First-principles data

With BKS (force field), we obtain for the (001) surface of α-cristobalite SiO2 (P41212) (8.7 Å film) a surface energy per unit area of 3.12 J m-2. As measured, SiO2 (phase not stated) has a mean surface energy of 0.287 J/m².

With SevenNet-l3i5 (machine-learned potential), we obtain for the (11-20) trigonal ordered Mg0.5Zn0.5O surface (P3m1, #156) (4.9 Å thick film) a surface energy per unit area of 1.13 J m-2.

With revPBE, we obtain for the (0001) surface of β-MoSi2 (P6222) (11.0 Å film) (remark: doubtful: it includes the strain energy of another functional's geometry) a surface energy per unit area of 1.88 J m-2.

Calculations on the (0 1 0) monoclinic ordered Al0.25Ga0.75N surface (Cm, #8) (6.3 Å thick film) with GGA-PBEsol yield a surface energy per unit area of 1.98 J m-2.